AMSET in r2SCAN with spin-orbit coupling run on monoclinic ZrGeTe₃Se in No. 11, temperature: 300, carriers: holes, doping: 18 finished: Seebeck coefficient with 10¹⁸ holes per cm³ at 300 K by AMSET = 414 μV/K